First-principles data

compound; symmetry; case; method; result
TiTaC2; P4/mmm; V_Ta^× defect, 32-atom supercell, referenced to the pure elements; PBE; formation energy 6.4 eV
ordered LiCl0.6Br0.4; R-3m; (11-20) facet, 3.6 Å thin film; LDA; VBM depth below vacuum 6.8 eV
MnNiF4; Cmmm; V_F^× defect (next to 1 Mn and 2 Ni), 24-atom supercell; PBEsol; "M_tot per cell 13 μ_B; maximum atom-resolved spin moment 3.999 μ_B"
1T-VTe2; P-3m1; sheet, 2 layers; LDA; "DOS near EF (about ±0.2 eV) 0.826 states/eV per atom; maximum atom-resolved spin moment 0.000 μ_B"